Calculated properties

Calculations on OsFe3B4 (space group Pm) with DFT (PBE) yield an a of 4.101 angstrom, a lattice parameter b of 2.956 angstrom, a cell parameter along the c axis of 5.672 angstrom, a ρ of 9.684 g/cm^3, an average nearest-neighbor distance of 1.976 angstrom and a conventional unit-cell parameter β of 90.05 °.